Simulation summary

compound, case, method, remark, result
amorphous GaZnO_x (Ga/Zn = 5/1), "O atom (bonded to 2 Ga and 1 Zn; 3.21 Å from the defect) (the lower in coupling of 2 such) at an O vacancy holding one H (charge -1; as H on metal; the missing O was bonded to 3 Ga; nearest metals Ga at 1.6 Å, Ga at 1.7 Å, Ga at 2.1 Å, Ga at 3.2 Å and Ga at 3.6 Å)", HSE06 on r2SCAN geometries, such values missed their lab check; a learned potential made the glass; metals trap two of the electrons, quadrupole coupling C_Q of ¹⁷O 5.48 MHz
amorphous In-Zn oxide (In:Zn = 2:1), "O atom (bonded to 2 In and 2 Zn; to 2 In and 1 Zn without the defect; 3.54 Å from the defect) at interstitial H (charge +1; as a hydroxyl; nearest metals Zn at 2.4 Å, In at 2.6 Å, In at 2.8 Å, In at 2.8 Å and In at 3.4 Å)", LAK on r2SCAN geometries, such values missed their lab check; a learned potential made the glass; includes a lasting rearrangement of the glass, quadrupole coupling C_Q of ¹⁷O 2.38 MHz
a-InGaZnO (In:Ga:Zn = 1:4:1), "O atom (bonded to 3 Ga; 2.75 Å from the defect) (the lower in coupling of 2 such) at interstitial H (charge -1; as H on metal; nearest metals Ga at 1.7 Å, Zn at 1.8 Å, Ga at 2.8 Å, Ga at 3.0 Å and Ga at 3.1 Å)", HSE06 on r2SCAN geometries, such values missed their lab check; a learned potential made the glass; usually not the lowest form at this charge, quadrupole coupling C_Q of ¹⁷O -6.17 MHz
amorphous In-Ga-Zn oxide (In:Ga:Zn = 2:1:3), "O atom (bonded to 2 In, 1 Ga and 1 Zn at 1.85 to 2.35 Å), defect-free, quenched sample 4", r²SCAN, such values missed their lab check; a learned potential made the glass, quadrupole coupling C_Q of ¹⁷O 3.06 MHz; field-gradient asymmetry η 0.41
melt-quenched amorphous InGaZnO4 (quench rate 3 K/ps), "O atom (bonded to 1 In and 3 Zn; 3.18 Å from the defect) at interstitial H (charge +1; as a hydroxyl; nearest metals Zn at 2.3 Å, Zn at 2.4 Å, Zn at 2.5 Å, Ga at 2.6 Å and In at 2.9 Å)", LAK on r2SCAN geometries, such values missed their lab check; a learned potential made the glass; includes a lasting rearrangement of the glass, quadrupole coupling C_Q of ¹⁷O -2.72 MHz
amorphous In-Ga oxide (In:Ga = 3:1), "O atom (bonded to 4 In; 3.86 Å from the defect) at an O vacancy (charge 0; the missing O was bonded to 4 In; nearest metals In at 1.7 Å, In at 2.3 Å, In at 2.6 Å, In at 2.7 Å and Ga at 2.9 Å)", LAK on r2SCAN geometries, such values missed their lab check; a learned potential made the glass; it may ionize in a larger cell, quadrupole coupling C_Q of ¹⁷O 2.78 MHz
amorphous InGaO_x (In/Ga = 2/1), "O atom (bonded to 2 In and 1 Ga; 2.55 Å from the defect) at an O vacancy (charge 0; the missing O was bonded to 2 In and 2 Ga; nearest metals In at 1.7 Å, Ga at 1.7 Å, In at 2.1 Å, Ga at 2.9 Å and Ga at 3.6 Å)", HSE06 on r2SCAN geometries, such values missed their lab check; a learned potential made the glass; includes a lasting rearrangement of the glass, quadrupole coupling C_Q of ¹⁷O 5.62 MHz
amorphous In-Ga oxide (In:Ga = 1:2), "O atom (bonded to 2 In and 1 Ga; 2.17 Å from the defect) at interstitial H (charge +1; as a hydroxyl; nearest metals Ga at 2.4 Å, Ga at 2.5 Å, In at 3.0 Å, Ga at 3.2 Å and Ga at 3.3 Å)", LAK on r2SCAN geometries, such values missed their lab check; a learned potential made the glass; includes a lasting rearrangement of the glass, quadrupole coupling C_Q of ¹⁷O 3.80 MHz
amorphous GaZnO_x (Ga/Zn = 2/1), "O atom (bonded to 1 Ga and 2 Zn; 2.93 Å from the defect) at an O vacancy (charge 0; the missing O was bonded to 3 Ga; nearest metals Ga at 1.4 Å, Ga at 1.6 Å, Ga at 2.0 Å, Zn at 3.4 Å and Ga at 3.5 Å)", HSE06 on r2SCAN geometries, such values missed their lab check; a learned potential made the glass, quadrupole coupling C_Q of ¹⁷O 4.98 MHz
amorphous In-Ga-Zn oxide (In:Ga:Zn = 5:1:6), "O atom (bonded to 3 In and 2 Zn; 2.65 Å from the defect) at an O vacancy (charge +2; the missing O was bonded to 1 In, 1 Ga and 2 Zn; nearest metals Zn at 1.9 Å, Zn at 2.2 Å, Ga at 2.4 Å, In at 2.6 Å and Zn at 3.1 Å)", r²SCAN, such values missed their lab check; a learned potential made the glass, quadrupole coupling C_Q of ¹⁷O 3.43 MHz; field-gradient asymmetry η 0.46
amorphous In-Ga oxide (In:Ga = 1:5), "O atom (bonded to 1 In and 2 Ga; 3.82 Å from the defect) at interstitial H (charge -1; as H on metal; nearest metals Ga at 1.6 Å, In at 2.0 Å, In at 3.3 Å, Ga at 3.4 Å and Ga at 3.5 Å)", HSE06 on r2SCAN geometries, such values missed their lab check; a learned potential made the glass; usually not the lowest form at this charge, quadrupole coupling C_Q of ¹⁷O 4.82 MHz
a-InGaZnO (In:Ga:Zn = 3:1:1), "O atom (neighbours Ga at 1.77 Å (which has 5 O), Ga at 1.82 Å (5 O); 2.56 Å from the defect) at interstitial H (charge -1; as H on metal; nearest metals In at 1.8 Å, In at 2.2 Å, In at 2.8 Å, Ga at 3.6 Å and In at 3.6 Å)", HSE06 on r2SCAN geometries, "such values missed their lab check; a learned potential made the glass; the structure isn't a minimum in HSE06; usually not the lowest form at this charge; includes a lasting rearrangement of the glass; the sign means little, as η is near 1", quadrupole coupling C_Q of ¹⁷O -5.54 MHz; field-gradient asymmetry η 0.96
amorphous In-Ga oxide (In:Ga = 1:1), "O atom (bonded to 1 In and 3 Ga; 2.39 Å from the defect) at an O vacancy with one H 3.0 Å away (charge +1; as H on metal; the missing O was bonded to 2 In and 2 Ga; the metals nearest to the vacant site are In at 2.2 Å, Ga at 2.4 Å, Ga at 2.4 Å, In at 2.8 Å and Ga at 3.4 Å)", HSE06 on r2SCAN geometries, "such values missed their lab check; a learned potential made the glass; the sign means little, as η is near 1", quadrupole coupling C_Q of ¹⁷O 4.69 MHz
amorphous Ga2O3, "O atom (bonded to 3 Ga; 3.15 Å from the defect) at interstitial H (charge +1; as a hydroxyl; nearest metals Ga at 2.4 Å, Ga at 2.5 Å, Ga at 3.0 Å, Ga at 3.1 Å and Ga at 3.2 Å)", HSE06 on r2SCAN geometries, such values missed their lab check; a learned potential made the glass, quadrupole coupling C_Q of ¹⁷O 4.93 MHz
a-InGaZnO (In:Ga:Zn = 10:1:1), "O atom (bonded to 3 In; 3.08 Å from the defect) at an O vacancy (charge 0; the missing O was bonded to 2 In and 1 Ga; nearest metals In at 1.7 Å, Ga at 1.8 Å, In at 2.6 Å, Zn at 3.7 Å and Ga at 3.8 Å)", HSE06 on r2SCAN geometries, such values missed their lab check; a learned potential made the glass, quadrupole coupling C_Q of ¹⁷O 5.77 MHz
a-InGaZnO (In:Ga:Zn = 1:2:1), "O atom (bonded to 1 In, 1 Ga and 1 Zn; 3.93 Å from the defect) at an O vacancy holding two H (charge +2; as one H on metal and a hydroxyl; the missing O was bonded to 2 In, 1 Ga and 1 Zn; nearest metals Zn at 2.0 Å, In at 2.2 Å, In at 2.3 Å, Ga at 2.5 Å and In at 3.4 Å)", LAK on r2SCAN geometries, such values missed their lab check; a learned potential made the glass, quadrupole coupling C_Q of ¹⁷O 4.81 MHz